Simulation summary

Compound & Symmetry & System & Method & Result \\
\hline
Nb3Fe8Ir & P3m1 & 193Ir Mössbauer spectrum & r2SCAN & iridium quadrupole splitting Δ -0.26 mm/s; electric field gradient V_zz at Ir -1.71 ×10²¹ V/m²; quadrupole asymmetry parameter for iridium 0.00 \\
Sc5IrPd4 & P4/mmm & recoil-free γ-ray resonance absorption by iridium-193 & r2SCAN & iridium quadrupole splitting Δ -0.19 mm/s \\